{"compound": "cubic Ti₂MoAu", "space_group": "Fm3̄m, no. 225", "method": "DFT (PBEsol)", "remark": "without LO-TO splitting", "top zone-centre optical mode [cm⁻¹]": 240}
{"compound": "Ru2Ni", "space_group": "P-3m1", "system": "+2.4% biaxial strain in the (0001) plane, other dimensions held", "method": "hybrid DFT (HSE06)", "calculated energy gap [eV]": 0.00}
{"compound": "ScHf4Ti", "space_group": "Amm2", "method": "DFT (r2SCAN)", "remark": "without LO-TO splitting", "top zone-centre optical mode [cm⁻¹]": 230}
{"compound": "rhombohedral GaAl₄P₄Bi", "space_group": "R3m, no. 160", "method": "hybrid DFT (HSE06)", "remark": "doubtful: it includes the strain energy of another functional's geometry", "enthalpy of formation [eV/atom]": -0.47}